Calculated properties

the aqueous cleavage of the Si-O bond of Si(OH)3-OPO(OH)2 (a cluster model of phosphosilicate glass) by water (helped by NH3) (3 further explicit waters, etchant at 1 mol/L, associative path) was studied in PBE0-D3(BJ)/SMD//B3LYP-D4 (remark: this method missed its lab check; in ωB97M-V/SMD it lies below a neighboring minimum, so is no barrier from that side), where its ΔG<sub>TS2</sub> relative to the free reactants (Si-O breaking, T = 25 °C) equals -19.6 kJ/mol.
the aqueous-phase hydrolysis of the Ge-Si linkage by H<sub>3</sub>O⁺ in the GeH(OH)<sub>2</sub>-SiH<sub>3</sub> cluster representing SiGe (microsolvated by 3 additional H2O, c(etchant) = 1 mol/L, dissociative path) was studied in r2SCAN-D4/SMD//B3LYP-D4 (remark: this method missed its lab check; no saddle was found, so a constrained structure stands in for it; probably too high, as the hydronium must stay beside the bond), where its Gibbs free energy of TS2 (Ge–O bond formation) relative to the separated reactants at 25 °C equals 137.0 kJ/mol.
Within r2SCAN-D4/SMD//B3LYP-D4, the aqueous cleavage of the Zn-Te bond of Zn(OH)(H2O)2-TeH (a cluster model of ZnTe) by HF (3 further explicit waters, etchant at 1 mol/L, a path on which the metal first binds the new group) (remark: this method missed its lab check; a structure keeps a stray imaginary mode; includes the metal's uptake of water; the metal may hold too few waters) is found to have a ΔG<sub>TS2</sub> relative to the free reactants (Zn-Te breaking, T = 25 °C) of 7.2 kJ/mol.
Within PBE0-D3(BJ)/SMD//B3LYP-D4, the aqueous cleavage of the Si-Ge bond of Si(OH)-Ge at a corner of a ten-atom cage cut from silicon and capped with H, as on a (111) face, with Si elsewhere (a cluster model of SiGe) by F⁻ (1 M etchant, 3 more waters treated explicitly, associative channel) (remark: this method missed its lab check; no saddle was found, so a constrained structure stands in for it) is found to have a ΔG<sub>TS2</sub> relative to the free reactants (Si-Ge breaking, T = 25 °C) of 47.4 kJ/mol.
Within DLPNO-CCSD(T)/CBS//B3LYP-D4 plus ωB97M-V/SMD solvation, the NH<sub>3</sub>-assisted hydrolysis of the Si-O bond of Si(OH)<sub>3</sub>-OH in aqueous solution (1 M etchant, 3 more waters treated explicitly, associative channel) (remark: this method missed its lab check; in ωB97M-V/SMD it lies below a neighboring minimum, so is no barrier from that side) is found to have a free energy of the hydrogen-transfer transition state TS2 with respect to the isolated reactants at 25 °C of 57.6 kJ/mol and a Gibbs energy ΔG of transition state 3 (hydrogen transfer step) with respect to infinitely separated reactants at 25 °C of 58.2 kJ/mol.
Within PBE0-D3(BJ)/SMD//B3LYP-D4, the aqueous cleavage of the Ga-N bond of Ga(OH)2(H2O)-NHGa(OH)2(H2O) (a cluster model of GaN) by HF with H3O⁺ (3 further explicit waters, etchant at 1 mol/L, its parts already together, a path on which the metal first binds the new group) (remark: this method missed its lab check; no saddle was found, so a constrained structure stands in for it; includes the metal's uptake of water; the metal may hold too few waters; forms with a further bridge, which can be much lower, were left out) is found to have a ΔG<sub>TS2</sub> relative to the free reactants (Ga-N breaking, T = 25 °C) of 6.3 kJ/mol.
the breaking of the Ga-P bond in a cluster model of GaP, Ga(OH)<sub>2</sub>(H<sub>2</sub>O)-PH<sub>2</sub>, on reaction with H<sub>3</sub>PO<sub>4</sub> in the aqueous phase (3 additional explicit H₂O, etchant at 1 mol L⁻¹, path starting with binding of the new group at the metal center) was studied in LC-ωPBE-D3(BJ)/SMD//B3LYP-D4 (remark: this method missed its lab check; includes the metal's uptake of water; the metal may hold too few waters), where its free energy of the hydrogen-transfer transition state TS2 with respect to the isolated reactants at 25 °C equals 16.5 kJ/mol.
the oxidation of the Ge–Si bond in the SiGe cluster model Ge(OH)F<sub>2</sub>-SiH<sub>3</sub> by H<sub>2</sub>O<sub>2</sub> in aqueous solution (multistep oxidation in 1 M etchant with 3 extra explicit solvent waters) was studied in ωB97M-V/C-PCM//B3LYP-D4 (remark: this method missed its lab check; in ωB97M-V/SMD it lies below a neighboring minimum, so is no barrier from that side), where its free energy of the hydrogen-transfer transition state TS2 with respect to the isolated reactants at 25 °C equals -38.4 kJ/mol.
Within ωB97M-V/C-PCM//B3LYP-D4, the aqueous cleavage of the Si-O bond of Si(OH)3-OSi(OH)2F (a cluster model of SiO2) by H3PO4 (3 further explicit waters, etchant at 1 mol/L, associative path) (remark: this method missed its lab check; in ωB97M-V/SMD it lies below a neighboring minimum, so is no barrier from that side) is found to have a free energy of the hydrogen-transfer transition state TS2 with respect to the isolated reactants at 25 °C of 49.6 kJ/mol.
Within ωB97M-V/C-PCM//B3LYP-D4, the aqueous cleavage of the Si-Cl bond of Si(SiH3)3-Cl (a cluster model of silicon after a halogen's etch) by F⁻ (3 further explicit waters, etchant at 1 mol/L, associative path) (remark: this method missed its lab check; no saddle was found, so a constrained structure stands in for it) is found to have a ΔG<sub>TS2</sub> relative to the free reactants (Si-Cl breaking, T = 25 °C) of -31.9 kJ/mol.
acid hydrolysis of the Si–C bond in the low-k organosilicate cluster model Si(OH)<sub>3</sub>-CH<sub>3</sub> by aqueous H<sub>3</sub>O⁺ (microsolvated by 4 additional H2O, c(etchant) = 1 mol/L, dissociative path) was studied in DLPNO-CCSD(T)/CBS//B3LYP-D4 plus ωB97M-V/SMD solvation (remark: this method missed its lab check; in ωB97M-V/SMD it lies below a neighboring minimum, so is no barrier from that side; probably too high, as the hydronium must stay beside the bond), where its free energy of the hydrogen-transfer transition state TS2 with respect to the isolated reactants at 25 °C equals 131.4 kJ/mol.
Within LC-ωPBE-D3(BJ)/SMD//B3LYP-D4, the aqueous cleavage of the Si-O bond of Si(OH)3-OSi(CH3)3 (a cluster model of a silylated oxide or low-k film) by HF2⁻ (3 further explicit waters, etchant at 1 mol/L, associative path) (remark: this method missed its lab check; in ωB97M-V/SMD it lies below a neighboring minimum, so is no barrier from that side) is found to have a ΔG<sub>TS2</sub> relative to the free reactants (Si-O breaking, T = 25 °C) of 46.4 kJ/mol.
Within ωB97M-V/C-PCM//B3LYP-D4, the aqueous cleavage of the Si-O bond of Si(OH)2-O in the ring Si(OH)2O(SiH2O)3 (a cluster model of SiO2) by HF2⁻ with NH4⁺ (associative mechanism, 3 additional explicit waters, preformed etchant complex at 1 mol/L) (remark: this method missed its lab check; in ωB97M-V/SMD it lies below a neighboring minimum, so is no barrier from that side) is found to have a free energy of the hydrogen-transfer transition state TS2 with respect to the isolated reactants at 25 °C of 38.2 kJ/mol.
the aqueous-phase reaction SiH<sub>3</sub>-SiH<sub>3</sub> + NH<sub>2</sub>O⁻ (Si–Si cleavage, Si cluster model) (1 M etchant, 3 more waters treated explicitly, associative channel) was studied in DLPNO-CCSD(T)/CBS//B3LYP-D4 plus ωB97M-V/SMD solvation (remark: this method missed its lab check; in ωB97M-V/SMD it lies below a neighboring minimum, so is no barrier from that side; the vibrations don't confirm a saddle), where its Gibbs energy of the second transition state relative to the separated reactants (Si-O forms and Si-Si breaks, 25 °C) equals 39.1 kJ/mol.
Si–Si bond rupture in aqueous medium with OH⁻ as the etching species (silicon represented by the cluster Si(SiH<sub>3</sub>)F<sub>2</sub>–SiH<sub>3</sub>) (1 M etchant, 6 more waters treated explicitly, associative channel) was studied in r2SCAN-D4/SMD//B3LYP-D4 (remark: this method missed its lab check; the vibrations don't confirm a saddle), where its relative Gibbs energy of TS2 (Si-Si cleavage, 25 °C, separated reactants = 0) equals -9.8 kJ/mol.